Crystal & Case & Method & Remark & C_Q (e²qQ/h) of ⁶⁷Zn [MHz] \\
\hline
amorphous InGaZnO4 & Zn atom (bonded to 4 O and 1 H; to 5 O without the defect; 1.94 Å from the defect) at an O vacancy holding one H (charge +1; as H on metal; the missing O was bonded to 1 In, 1 Ga and 2 Zn; nearest metals Ga at 1.9 Å, Zn at 2.3 Å, Zn at 2.4 Å, In at 2.5 Å and Zn at 3.2 Å) & LAK on r2SCAN geometries & such values missed their lab check; a learned potential made the glass & -22.7 \\